Simulation summary

compound, space group, functional, result
ordered Ba0.5Ca0.5TiO3, I4mm, DFT-HSE06, electronic contribution to the dielectric constant 4.60; lowest Γ-point optical vibrational wavenumber -58 cm^-1; highest zone-centre vibrational frequency including the LO shift 845 cm^-1
Ba2CuTeO6, I4/mmm, "HSE06, on the structure from r2SCAN+U", electronic contribution to the dielectric constant 4.21
β-Ge3N4, P63/m, DFT-PBEsol, electronic contribution to the dielectric constant 5.18; lowest Γ-point optical vibrational wavenumber 105 cm^-1; highest zone-centre vibrational frequency including the LO shift 905 cm^-1; width of the range with a negative dielectric constant within the 770–1250 cm⁻¹ window 98.9 cm^-1
alpha-zinc metaphosphate, -, r2SCANh, electronic contribution to the dielectric constant 2.70; lowest Γ-point optical vibrational wavenumber 101 cm^-1; highest zone-centre vibrational frequency including the LO shift 1360 cm^-1